ωB97X-D3(BJ) run on transition state of the gas-phase silylation Ir(hfac)(CO)2 + Si2H6 → Ir(SiH3)(CO)2 + SiH3OC(CF3)(CHC(CF3)(O)), singlet path, step 2 of 2; hfac: hexafluoroacetylacetonate finished: Ir–O separation for the bond that undergoes scission in the reaction = 2.15 Å, Mayer bond index of the Ir-O bond that the reaction cleaves = 0.31, interatomic distance for the Si–Si bond that undergoes cleavage = 3.25 Å, Mayer bond order of the Si-Si bond cleaved in the reaction = 0.08, Ir-Si bond distance (bond that forms during the reaction) = 2.41 Å, Mayer bond index of the Ir-Si bond that the reaction creates = 0.84